Calculated properties

MACE-MPA-0 (machine-learned potential) gives monoclinic NiPtPd8Bi2 [C2/m] an E_f of -0.14 eV atom⁻¹.

DFT-r2SCAN predicts that tetragonal NaInSiO4 [I-4] has an E_f of -2.28 eV atom⁻¹.

PET-OMAD-S (machine-learned potential) predicts that Cs4Rb2PAs [P-6m2] has an E_f of -0.25 eV atom⁻¹.

DFT-r2SCAN gives GaAl4N2As3 [I-4m2] an E_f of -0.62 eV atom⁻¹.

MS-PBEl gives hexagonal Ti3Cd [P63/mmc] (remark: doubtful: it includes the strain energy of another functional's geometry) an E_f of 0.03 eV atom⁻¹.

r2SCAN+rVV10 predicts that trigonal Sn2Ge7Si3 [P3m1] has an E_f of 0.09 eV atom⁻¹.

DFT-r2SCAN gives rhombohedral RbScTe2 [R-3m] an E_f of -1.48 eV atom⁻¹.

PET-MAD-S 1.6+D3(BJ) (machine-learned potential) predicts that monoclinic Hf2SSe3 [C2/m] has an E_f of -1.63 eV atom⁻¹.

DFT-HSE06 predicts that monoclinic GeSi4C [Cm] has an E_f of 0.21 eV atom⁻¹.

DFT-r2SCAN predicts that tetragonal K2CdSnS4 [I-4] has an E_f of -1.04 eV atom⁻¹.

DFT-r2SCAN predicts that trigonal SrMgAu2Ga2 [P-3m1] has an E_f of -0.64 eV atom⁻¹.

TM predicts that orthorhombic TlCuHfSe3 [Cmcm] (remark: doubtful: it includes the strain energy of another functional's geometry) has an E_f of -0.87 eV atom⁻¹.

DFT (LDA) gives trigonal WTaS3Se [P3m1] an E_f of -0.87 eV atom⁻¹.

DFT-r2SCAN predicts that trigonal Al3BN2Sb2 [P3m1] has an E_f of -0.35 eV atom⁻¹.

RPA@PBEsol gives NiCo3 [Pm-3m] (remark: doubtful: it includes the strain energy of another functional's geometry) an E_f of 0.00 eV atom⁻¹.

r2SCAN+D3(BJ) predicts that monoclinic Nb3TeSe8 [C2/m] has an E_f of -0.65 eV atom⁻¹.

r2SCAN+D3(BJ) predicts that trigonal TaPtS3Se [P3m1] has an E_f of -0.49 eV atom⁻¹.

DFT-PBEsol gives rhombohedral ScIn3Te6 [R3] an E_f of -0.43 eV atom⁻¹.

DFT-PBEsol predicts that rhombohedral Sn4PbSeTe4 [R3m] has an E_f of -0.34 eV atom⁻¹.

DFT-HSE06 gives Ga2Al2N3P [Cmm2] an E_f of -0.70 eV atom⁻¹.

DFT-PBEsol gives trigonal CaMg5As4 [P-3m1] an E_f of -0.77 eV atom⁻¹.

BEEF-vdW predicts that Ca3LaFe4C4 [I4mm] has an E_f of -0.10 eV atom⁻¹.

DFT-PBEsol gives cubic ZrNiCuIn [F-43m] an E_f of -0.38 eV atom⁻¹.

PET-MAD-S 1.6 (machine-learned potential) gives hexagonal ZrMoC2 [P63/mmc] an E_f of -0.59 eV atom⁻¹.

PET-OMAD-S (machine-learned potential) gives monoclinic Mg4S2SeTe [Cm] an E_f of -1.22 eV atom⁻¹.

rMS-RPBEl predicts that tetragonal CaFeCoP2 [I-4m2] (remark: doubtful: it relaxed to a cell whose proportions differ from the given one's by over 8%) has an E_f of -0.76 eV atom⁻¹.

PET-OMAD-S (machine-learned potential) predicts that tetragonal CdNbPt2 [P4/mmm] has an E_f of -0.52 eV atom⁻¹.

DFT-HSE06 predicts that BaPt3 [R-3m] has an E_f of -0.74 eV atom⁻¹.

PET-OMat-S (machine-learned potential) predicts that Ir2SnGeSe8 [P-1] (remark: doubtful: it includes the strain energy of another functional's geometry) has an E_f of -0.27 eV atom⁻¹.

DFT-HSE06 predicts that orthorhombic Pt4AgTiCu4 [Pmmm] has an E_f of -0.41 eV atom⁻¹.

RPA@r2SCAN gives tetragonal VZn2Al [P4/mmm] an E_f of -0.17 eV atom⁻¹.

r2SCAN+D4 predicts that InBiS3 [C2/m] (remark: doubtful: it includes the strain energy of another functional's geometry) has an E_f of -0.58 eV atom⁻¹.